Relaxed structures from a DFT study of interstitial O at the As core of the 90° Shockley partial in GaAs (F-43m)

They can include metastable forms and reference structures, such as a clean host or a free molecule. Learned potentials proposed many of the starting structures, and made any amorphous part.

The defect in the dipole's cell (As288Ga288O, charge -1, net moment 1 μB), relaxed in r2SCAN:
577
Lattice="19.6274 -19.6999 0.0151 21.968 19.6999 -0.0305 0 0 16.0337" pbc="T T T"
As 20.438 -16.824 0.036
Ga 22.727 -15.998 0.026
As 15.683 -13.522 0.029
As 22.625 -13.541 0.016
Ga 18.005 -12.705 0.025
As 10.983 -10.254 0.035
As 17.97 -10.245 0.016
Ga 13.314 -9.412 0.009
Ga 20.29 -9.432 0.009
As 20.322 -6.973 0.005
Ga 29.484 -6.232 -0.005
Ga 8.595 -6.115 0.026
Ga 15.701 -6.136 0.004
As 8.503 -3.659 0.027
Ga 3.811 -2.868 0.031
Ga 18.187 -2.865 -0.003
As 18.533 -0.421 -0.004
As 38.221 -0.425 -0.014
As 21.145 2.874 -0.011
As 35.45 2.854 0.037
Ga 37.771 3.721 0.017
Ga 16.645 3.753 -0.007
As 30.611 6.096 0.026
As 16.713 6.188 -0.004
As 23.585 6.164 -0.007
Ga 19.006 6.996 -0.008
Ga 25.917 6.974 -0.001
Ga 32.949 6.953 0.021
As 19.022 9.442 -0.002
As 25.949 9.436 0
Ga 14.427 10.203 0.009
Ga 21.32 10.267 -0.006
Ga 28.275 10.259 0.013
As 14.397 12.639 0.042
As 21.278 12.721 -0.002
As 28.246 12.724 0.001
Ga 23.582 13.543 -0.003
As 23.474 15.997 -0.002
Ga 18.839 16.805 -0.007
Ga 31.812 -3.083 0.127
As 3.466 -0.416 0.105
Ga 1.132 0.418 0.065
Ga 7.912 0.396 0.067
Ga 30.606 3.605 0.065
Ga 13.889 0.619 0.268
As 32.309 -0.696 0.513
Ga 11.647 0.609 1.304
As 34.587 -0.765 1.442
As 12.24 -3.566 1.857
As 28.804 -0.478 1.908
Ga 24.334 0.425 1.919
As 10.974 2.93 1.896
Ga 8.703 7.002 1.943
As 16.983 -16.801 2.049
Ga 19.29 -15.982 2.038
As 19.174 -13.527 2.027
As 26.045 -13.511 1.991
Ga 14.473 -12.74 2.035
Ga 21.479 -12.714 2.017
As 14.467 -10.257 2.02
As 21.44 -10.258 2.01
As 28.299 -10.269 1.981
Ga 30.608 -9.525 1.99
Ga 9.819 -9.388 2.04
Ga 16.802 -9.428 2.022
Ga 23.741 -9.434 2.005
As 30.586 -7.103 1.988
As 16.839 -6.96 2.022
As 23.766 -6.981 1.999
As 9.829 -6.896 2.025
Ga 26.071 -6.176 1.989
Ga 19.175 -6.149 2.01
Ga 12.177 -6.047 1.95
As 5.026 -3.671 2.041
As 19.303 -3.688 2.012
As 26.162 -3.719 1.98
Ga 35.061 -3.132 1.989
Ga 21.64 -2.855 1.991
Ga 28.468 -2.932 1.983
Ga 14.683 -2.806 1.98
As 21.974 -0.408 1.976
Ga 17.5 0.414 2.026
Ga 39.258 0.442 2.016
As 4.242 2.869 2.015
As 17.72 2.872 1.998
As 24.644 2.872 1.976
Ga 6.494 3.749 1.968
Ga 20.022 3.703 1.997
Ga 27.022 3.662 1.985
Ga 13.216 3.819 1.965
As 27.095 6.134 1.995
As 34.111 6.058 2.017
As 13.273 6.237 1.994
As 20.129 6.159 1.997
Ga 29.445 6.939 2.035
Ga 15.576 6.986 2.001
Ga 22.439 6.989 1.998
As 15.58 9.421 2.012
As 22.472 9.447 2.001
As 29.466 9.429 2.015
Ga 17.867 10.249 2.003
Ga 24.788 10.271 2.003
As 17.822 12.697 2.005
As 24.76 12.732 2.004
Ga 20.108 13.532 2.001
Ga 27.079 13.568 2.01
As 19.992 15.987 2.001
Ga 22.276 16.822 1.997
As 21.949 19.279 2.011
Ga 32.869 -6.328 2.088
Ga 7.346 -2.793 2.075
As 15.212 -0.397 2.058
Ga 4.659 0.422 2.088
As 31.724 2.75 2.113
Ga 34.169 3.538 2.071
As 32.796 -3.904 2.178
As 7.041 -0.339 2.215
Ga 31.085 0.361 2.376
O 34.355 0.114 2.936
As 11.758 -0.36 3.635
Ga 11.192 -2.748 3.918
Ga 27.67 0.387 3.88
Ga 9.862 3.798 3.926
As 9.849 6.228 3.939
As 20.441 -16.823 4.041
Ga 22.732 -15.997 4.035
As 15.696 -13.505 4.037
As 22.619 -13.545 4.023
Ga 18.015 -12.697 4.03
Ga 24.91 -12.725 4.01
As 10.984 -10.261 4.037
As 24.863 -10.278 4.006
As 17.978 -10.243 4.022
Ga 27.158 -9.483 3.991
Ga 13.305 -9.383 4.016
Ga 20.295 -9.432 4.015
As 20.327 -6.976 4.009
As 27.152 -7.049 3.994
As 13.323 -6.894 3.99
Ga 29.462 -6.339 3.994
Ga 22.639 -6.151 4
Ga 15.679 -6.105 4.024
Ga 8.674 -6.001 4.036
As 29.453 -3.925 3.973
As 22.756 -3.696 3.991
As 36.205 -3.738 4.041
As 15.777 -3.639 4.03
As 8.701 -3.494 4.04
Ga 3.78 -2.877 4.032
Ga 25.07 -2.875 3.98
Ga 18.159 -2.845 4.013
As 3.44 -0.422 4.034
As 25.359 -0.424 3.956
As 38.071 -0.41 3.966
Ga 1.118 0.419 4.023
Ga 14.056 0.397 4.045
Ga 20.872 0.423 4.012
As 28.161 2.818 4.009
As 14.289 2.871 3.954
As 21.159 2.874 3.995
As 7.579 2.995 3.997
Ga 16.583 3.686 3.996
Ga 23.493 3.702 3.986
Ga 37.785 3.747 4.025
As 16.683 6.141 4.004
As 23.601 6.165 3.994
Ga 32.949 6.943 4.022
Ga 12.139 7.014 3.997
Ga 18.981 6.968 4
Ga 25.933 6.985 3.997
As 12.128 9.439 3.998
As 19.008 9.422 4.004
As 25.973 9.456 4.001
Ga 14.437 10.196 4.024
Ga 21.306 10.256 4.004
Ga 28.305 10.298 4.012
As 21.265 12.712 4.005
As 28.308 12.783 4.006
Ga 16.673 13.503 4.015
Ga 23.568 13.535 4.003
As 23.449 15.99 4.002
Ga 18.831 16.836 3.996
As 18.523 -0.403 4.069
Ga 35.737 0.511 4.142
As 35.464 2.936 4.084
Ga 30.586 3.6 4.11
As 30.605 6.091 4.063
As 14.412 12.624 4.057
Ga 31.667 -3.053 4.199
Ga 8.077 0.607 4.299
As 31.182 -0.644 4.671
Ga 10.315 0.599 5.332
As 28.884 -0.632 5.733
As 10.946 2.922 5.908
Ga 19.278 -15.995 6.048
As 19.165 -13.537 6.037
As 26.046 -13.507 6.028
Ga 14.512 -12.69 6.043
Ga 21.471 -12.722 6.03
As 21.431 -10.266 6.022
As 28.307 -10.265 5.995
As 14.486 -10.223 6.02
Ga 30.609 -9.486 6.018
Ga 9.82 -9.393 6.04
Ga 16.818 -9.416 6.025
Ga 23.732 -9.444 6.009
As 30.598 -7.059 6.022
As 16.853 -6.958 6.014
As 23.75 -6.994 6.006
As 9.828 -6.901 6.037
Ga 26.055 -6.204 5.999
Ga 19.186 -6.148 6.012
Ga 12.174 -6.049 6.015
As 26.119 -3.757 5.991
As 4.999 -3.701 6.025
As 19.314 -3.693 6.004
As 12.228 -3.562 6.01
Ga 28.419 -3.03 5.957
Ga 21.649 -2.862 5.999
Ga 35.055 -2.904 6.047
Ga 7.305 -2.812 6.022
As 21.986 -0.416 6.004
Ga 24.306 0.435 5.977
Ga 39.243 0.421 5.98
As 4.237 2.875 6.027
As 17.699 2.867 6.005
As 24.627 2.881 5.996
Ga 13.236 3.714 5.968
Ga 20.017 3.69 5.996
Ga 26.989 3.692 5.988
Ga 6.501 3.753 6.025
As 20.126 6.15 6.002
As 13.26 6.162 5.985
As 27.084 6.155 6.007
As 34.155 6.177 6.043
Ga 8.71 6.998 5.96
Ga 15.557 6.963 6.009
Ga 22.438 6.977 5.998
Ga 29.431 6.966 6.044
As 15.573 9.404 6.027
As 22.469 9.436 6.004
As 29.46 9.446 6.024
Ga 17.863 10.238 6.007
Ga 24.785 10.257 6.005
As 17.824 12.687 6.011
As 24.75 12.716 6.004
Ga 20.106 13.54 6.006
Ga 27.066 13.546 6.003
As 19.989 15.997 6.003
Ga 22.276 16.83 6.005
As 21.973 19.29 6
As 16.97 -16.816 6.056
Ga 32.893 -6.284 6.071
As 32.852 -3.858 6.137
Ga 14.639 -2.777 6.057
As 34.786 -0.452 6.107
As 6.753 -0.402 6.101
Ga 4.473 0.412 6.068
Ga 17.326 0.422 6.066
As 31.918 2.835 6.124
Ga 34.245 3.719 6.093
As 14.933 -0.328 6.196
Ga 32.497 0.439 6.404
As 10.202 -0.388 7.641
Ga 10.814 -2.774 7.918
As 25.497 -0.423 7.918
Ga 27.893 0.409 7.86
Ga 9.876 3.77 7.927
Ga 22.726 -15.999 8.042
As 15.682 -13.529 8.049
As 22.625 -13.542 8.033
Ga 18.002 -12.708 8.043
Ga 24.905 -12.686 8.02
As 17.969 -10.247 8.034
As 24.872 -10.245 8.015
Ga 27.174 -9.451 7.999
Ga 13.314 -9.409 8.028
Ga 20.288 -9.433 8.026
As 20.321 -6.974 8.022
As 27.181 -7.01 8.005
As 13.353 -6.937 7.999
Ga 22.637 -6.152 8.013
Ga 29.481 -6.229 8.019
Ga 8.595 -6.115 8.042
Ga 15.702 -6.134 8.021
As 29.513 -3.789 8
As 36.209 -3.762 8.027
As 8.502 -3.659 8.042
As 15.829 -3.679 8.012
As 22.758 -3.692 8.007
Ga 3.808 -2.867 8.042
Ga 18.188 -2.864 8.013
Ga 25.078 -2.864 7.992
As 18.535 -0.421 8.011
As 38.208 -0.422 8.022
Ga 20.857 0.423 7.99
As 7.633 2.877 8.005
As 21.146 2.872 8.004
As 28.194 2.851 7.967
As 14.364 3 8.004
Ga 23.479 3.706 7.999
Ga 37.752 3.709 8.041
Ga 16.645 3.753 8.01
As 30.607 6.104 8.046
As 9.844 6.203 7.959
As 16.714 6.188 8.013
As 23.587 6.162 8.007
Ga 12.141 6.98 7.986
Ga 19.006 6.997 8.006
Ga 25.919 6.973 8.013
Ga 32.941 6.97 8.043
As 12.134 9.41 7.993
As 19.022 9.444 8.011
As 25.949 9.435 8.015
Ga 14.429 10.213 8.029
Ga 21.32 10.269 8.008
Ga 28.276 10.259 8.029
As 21.277 12.724 8.008
As 28.246 12.724 8.016
Ga 16.674 13.497 8.013
Ga 23.58 13.545 8.009
As 23.47 15.999 8.005
Ga 18.835 16.818 8.016
As 20.438 -16.826 8.051
As 10.98 -10.242 8.055
As 3.459 -0.416 8.11
Ga 1.121 0.415 8.06
Ga 7.912 0.396 8.081
Ga 35.879 0.359 8.098
As 35.448 2.823 8.07
Ga 30.604 3.614 8.083
As 14.398 12.65 8.066
Ga 31.796 -3.008 8.163
Ga 13.889 0.619 8.285
As 32.268 -0.656 8.568
Ga 11.647 0.609 9.321
As 12.24 -3.565 9.874
As 28.731 -0.477 9.941
Ga 24.328 0.424 9.935
As 10.974 2.93 9.913
As 19.173 -13.533 10.043
As 26.049 -13.509 10.008
Ga 21.477 -12.716 10.035
As 14.466 -10.259 10.038
As 21.437 -10.261 10.027
As 28.307 -10.261 9.998
Ga 30.617 -9.507 10.007
Ga 16.8 -9.43 10.039
Ga 23.738 -9.436 10.022
As 30.606 -7.083 10.006
As 16.838 -6.961 10.039
As 23.76 -6.985 10.017
As 9.827 -6.891 10.043
Ga 26.064 -6.179 10.006
Ga 19.174 -6.15 10.027
Ga 12.177 -6.046 9.968
As 19.301 -3.69 10.029
As 26.149 -3.724 10
Ga 21.637 -2.856 10.008
Ga 28.451 -2.936 9.998
Ga 35.1 -2.917 10.039
Ga 14.683 -2.806 9.996
As 34.649 -0.523 9.976
As 21.97 -0.408 9.992
Ga 17.502 0.413 10.042
Ga 39.299 0.424 10.026
As 4.243 2.87 10.03
As 17.721 2.871 10.014
As 24.641 2.872 9.993
Ga 20.024 3.701 10.011
Ga 27.018 3.662 10
Ga 6.496 3.751 9.985
Ga 13.216 3.82 9.982
As 27.093 6.135 10.012
As 34.103 6.071 10.036
As 13.274 6.238 10.011
As 20.131 6.156 10.01
Ga 8.706 7.008 9.96
Ga 15.577 6.987 10.017
Ga 22.44 6.989 10.013
As 15.582 9.421 10.027
As 22.473 9.447 10.014
As 29.464 9.432 10.034
Ga 17.87 10.249 10.016
Ga 24.788 10.271 10.018
As 17.828 12.695 10.016
As 24.76 12.732 10.017
Ga 20.113 13.531 10.015
Ga 27.078 13.568 10.025
As 20.003 15.981 10.011
Ga 22.283 16.817 10.011
As 21.982 19.274 10.024
As 16.987 -16.819 10.061
Ga 19.286 -15.987 10.055
Ga 14.471 -12.744 10.052
Ga 9.816 -9.382 10.059
Ga 32.885 -6.269 10.103
As 5.024 -3.671 10.054
Ga 7.344 -2.793 10.09
As 15.213 -0.397 10.075
Ga 4.657 0.422 10.097
As 31.715 2.75 10.128
Ga 34.17 3.562 10.064
Ga 29.442 6.942 10.054
As 32.858 -3.843 10.178
As 7.038 -0.339 10.228
Ga 31.001 0.364 10.348
As 11.757 -0.36 11.652
Ga 11.191 -2.748 11.935
Ga 27.629 0.397 11.912
Ga 35.835 0.407 11.908
Ga 9.862 3.798 11.943
As 22.621 -13.546 12.039
Ga 18.004 -12.713 12.045
Ga 24.911 -12.725 12.027
As 17.972 -10.254 12.038
As 24.864 -10.279 12.022
Ga 27.159 -9.482 12.007
Ga 13.304 -9.384 12.033
Ga 20.289 -9.439 12.031
As 20.322 -6.982 12.026
As 27.153 -7.05 12.009
As 13.322 -6.895 12.007
Ga 29.461 -6.337 12.005
Ga 22.634 -6.154 12.018
Ga 15.678 -6.106 12.041
As 29.455 -3.925 11.981
As 36.236 -3.757 12.032
As 22.748 -3.699 12.01
As 15.776 -3.64 12.047
Ga 3.784 -2.878 12.048
Ga 25.06 -2.879 11.999
Ga 18.158 -2.846 12.031
As 25.331 -0.426 11.983
As 38.188 -0.423 12.017
Ga 1.139 0.42 12.038
Ga 20.871 0.423 12.03
As 28.152 2.821 12.029
As 14.289 2.87 11.97
As 21.158 2.874 12.012
As 7.578 2.995 12.013
Ga 16.584 3.685 12.012
Ga 23.492 3.703 12.003
Ga 37.761 3.707 12.027
As 16.684 6.139 12.019
As 9.85 6.229 11.955
As 23.599 6.165 12.011
Ga 32.943 6.948 12.039
Ga 12.14 7.015 12.013
Ga 18.984 6.963 12.014
Ga 25.932 6.986 12.014
As 12.131 9.44 12.014
As 19.012 9.414 12.014
As 25.971 9.457 12.018
Ga 14.439 10.2 12.036
Ga 21.309 10.254 12.019
Ga 28.303 10.3 12.03
As 21.27 12.709 12.02
As 28.306 12.785 12.024
Ga 16.686 13.497 12.026
Ga 23.571 13.533 12.02
As 23.455 15.986 12.018
Ga 18.859 16.822 12.018
As 20.443 -16.825 12.057
Ga 22.733 -15.998 12.052
As 15.686 -13.535 12.051
As 10.981 -10.258 12.055
Ga 8.672 -5.999 12.054
As 8.699 -3.492 12.057
As 3.455 -0.423 12.051
As 18.522 -0.403 12.087
Ga 14.056 0.397 12.062
As 35.444 2.85 12.055
Ga 30.581 3.598 12.118
As 30.601 6.09 12.083
As 14.421 12.627 12.061
Ga 31.674 -3.053 12.178
Ga 8.074 0.606 12.314
As 31.16 -0.649 12.658
Ga 10.312 0.598 13.349
As 28.875 -0.628 13.744
As 34.812 -0.465 13.911
As 10.945 2.921 13.924
As 26.046 -13.508 14.044
Ga 21.472 -12.722 14.045
As 21.431 -10.266 14.038
As 28.308 -10.265 14.01
As 14.485 -10.23 14.034
Ga 30.609 -9.487 14.032
Ga 16.815 -9.421 14.04
Ga 23.732 -9.445 14.024
As 30.6 -7.06 14.032
As 16.851 -6.961 14.031
As 23.75 -6.995 14.022
Ga 26.054 -6.205 14.013
Ga 19.184 -6.15 14.03
Ga 12.173 -6.049 14.031
As 26.119 -3.758 14.006
As 4.999 -3.7 14.045
As 19.311 -3.695 14.022
As 12.227 -3.562 14.027
Ga 28.419 -3.028 13.96
Ga 21.646 -2.863 14.019
Ga 35.078 -2.934 14.013
Ga 7.305 -2.812 14.041
As 21.979 -0.416 14.028
Ga 24.296 0.438 14.005
Ga 39.318 0.425 14.011
As 4.236 2.875 14.045
As 17.699 2.867 14.022
As 24.624 2.883 14.016
Ga 13.235 3.712 13.984
Ga 20.016 3.69 14.014
Ga 26.986 3.695 14.006
Ga 6.501 3.752 14.042
As 20.125 6.15 14.019
As 13.26 6.16 14
As 27.082 6.158 14.026
As 34.157 6.158 14.045
Ga 8.711 6.997 13.976
Ga 15.556 6.96 14.024
Ga 22.437 6.977 14.016
As 15.574 9.401 14.039
As 22.469 9.436 14.022
As 29.459 9.446 14.042
Ga 17.869 10.22 14.018
Ga 24.785 10.257 14.023
As 17.839 12.663 14.013
As 24.75 12.716 14.023
Ga 20.116 13.53 14.026
Ga 27.066 13.546 14.022
As 20.008 15.985 14.026
Ga 22.292 16.824 14.028
As 22.024 19.286 14.031
As 16.973 -16.821 14.068
Ga 19.279 -15.993 14.062
As 19.166 -13.537 14.053
Ga 14.511 -12.699 14.05
Ga 9.819 -9.393 14.059
As 9.827 -6.901 14.055
Ga 32.899 -6.295 14.074
As 32.865 -3.867 14.121
Ga 14.639 -2.778 14.074
As 6.754 -0.402 14.122
Ga 4.475 0.412 14.09
Ga 17.325 0.422 14.084
As 31.917 2.818 14.135
Ga 34.245 3.694 14.066
Ga 29.43 6.965 14.061
As 14.932 -0.329 14.213
Ga 32.547 0.423 14.333
As 10.201 -0.388 15.658
Ga 35.942 0.454 15.836
Ga 10.814 -2.774 15.936
As 25.504 -0.422 15.937
Ga 27.904 0.407 15.881
Ga 9.876 3.768 15.944
Ga 24.906 -12.685 16.036
As 24.872 -10.243 16.031
Ga 27.175 -9.451 16.014
As 27.183 -7.008 16.019
As 13.353 -6.939 16.014
Ga 22.639 -6.151 16.03
As 29.513 -3.786 16.007
As 36.223 -3.809 16
As 15.828 -3.68 16.029
As 22.761 -3.691 16.024
Ga 25.082 -2.863 16.009
Ga 20.853 0.425 16.012
As 28.196 2.849 15.984
As 7.632 2.876 16.023
As 14.363 3 16.021
Ga 23.478 3.708 16.018
As 9.842 6.201 15.976
Ga 12.14 6.976 16.002
As 12.132 9.405 16.008
Ga 16.686 13.452 16.008
